Computed values

* amorphous InGaZnO4 (cooled at 270 K/ps), In atom (bonded to 5 O; 3.90 Å from the defect) at an O vacancy holding two H (charge 0; as two H on metals; the missing O was bonded to 3 Zn; nearest metals Zn at 1.6 Å, Zn at 2.1 Å, Zn at 2.3 Å, Zn at 3.1 Å and In at 3.7 Å): LAK on r2SCAN geometries (remark: such values missed their lab check, which had only other elements; a learned potential made the glass) ¹¹⁵In quadrupolar coupling constant C_Q -230 MHz